## LuSc2N3 (P-3m1)
r²SCAN results
density: 7.07 g/cm³
energy above competing phases: 20 meV/atom
cohesive energy: 6.58 eV/atom

## Cu₅Ge (R32)
GGA-PBEsol results
volume: 11.9 Å³ per atom

## Ti5Rh6Al (Immm)
LDA results
shear modulus: 75 GPa
Young's modulus: 204 GPa

## In₃Ir₂Ti₃ (P6̄2m), neutral point defect Va_In
r²SCAN results
change of the net moment by a vacancy: 0.00 μB

## Ti5Hg3 (P4/mmm)
r²SCAN results
density: 9.59 g/cm³
energy above competing phases: 26 meV/atom
cohesive energy: 3.21 eV/atom
states at Fermi level: 0.78 per eV per atom

## (101̄2)-oriented Hf₃SiN₂ surface (P6₃/mmc)
GGA-PBEsol results
surface energy: 1.94 J/m²

## LiNaS (P4/nmm)
r2SCAN+rVV10 results
volume: 17.2 Å³ per atom

## NbRuSr₂O₆ (I4/m)
r²SCAN results
largest atomic moment: 0.63 μB
magnetisation: 0.09 T
size of the spin polarisation at Fermi level: 100 %
lead of parallel spins over the best other order: 39 meV per magnetic atom

## (113̄)-oriented SnPt₂Ca₂ surface (C2/c)
r2SCAN+rVV10 results
work function: 3.54 eV

## Ti₅Si₃C (P6₃/mcm)
r²SCAN results
density: 4.50 g/cm³
cohesive energy: 5.88 eV/atom
states at Fermi level: 0.566 per eV per atom

## Zr₃C₂ (Fddd)
r²SCAN results
shear modulus: 112 GPa
Young's modulus: 272 GPa

## Bi₃YO₆ (Ia3̄)
HSE results
calculated band gap: 3.57 eV